{"compound": "hafnon (HfSiO₄)", "system": "H interstitial defect next to an Y atom occupying a Hf lattice site, lowest formation energy configuration for each q", "method": "HSE", "remark": "the supercell may bias an open shell's anisotropy; not checked against measurements", "lowest principal value of the elastic dipole (positive if it expands the crystal) (charge +1, Fermi level at the valence band top) [eV]": 12.0, "middle principal value of the elastic dipole (positive if it expands the crystal) (charge +1, Fermi level at the valence band top) [eV]": 16.7, "highest principal value of the elastic dipole (positive if it expands the crystal) (charge +1, Fermi level at the valence band top) [eV]": 17.6}
{"compound": "BN", "space_group": "F-43m", "system": "C on B's site next to a vacancy of N, charge +1, spin 1/2, about C3v symmetry, nucleus: C with 3 N at 1.47 Å, part of the defect and with the most spin", "method": "r2SCAN on HSE06 geometries", "remark": "in a test radical the isotropic part was over 25% off the all-electron value", "isotropic ¹³C hyperfine coupling a [MHz]": 431, "axial ¹³C hyperfine coupling b (A∥ = a + 2b) [MHz]": 65.6}
{"compound": "zinc-blende GaP", "space_group": "F-43m", "system": "Rh on Ga's site, in its lowest form at each charge", "method": "r²SCAN", "remark": "the spin is unsure; not checked against measurements", "transition level above valence band (+1/0) [eV]": 0.42, "pressure coefficient of the transition level's height above the valence band (+1/0) [meV/GPa]": -14, "pressure coefficient of the transition level's depth below the conduction band (+1/0) [meV/GPa]": -5}
{"compound": "non-crystalline In-Ga oxide of metal composition In:Ga = 2:1", "system": "O atom (bonded to 2 In and 1 Ga; 2.99 Å from the defect) at an O vacancy holding one H (charge -1; as H on metal; the missing O was bonded to 4 In; nearest metals In at 2.1 Å, In at 2.2 Å, In at 2.3 Å, In at 2.4 Å and Ga at 2.7 Å)", "method": "LAK on r2SCAN geometries", "remark": "such values missed their lab check; a learned potential made the glass; it may ionize in a larger cell; metals trap two of the electrons, and in HSE06 such forms are almost never as stable as charge +1", "quadrupole coupling C_Q of ¹⁷O [MHz]": 4.33}